polar o-phase (Pca21) ZrO2 (101) film with 8 layers of metal ions and vacuum on both sides, polar axis c, with 1 HCl taken up on each face per 37 Å² cell, faces named by its polarization as cut
functional: one-shot HSE06 on r2SCAN+rVV10 orbitals and geometries
remark: not checked against measurements; the film left that phase as it relaxed, and what it became depends on the search; sensitive to the arrangement of H; the k-mesh can miss a band edge
ionization energy of the negative polar surface: 8.62 eV
E_vac − E_CBM at the negative polar face: 3.17 eV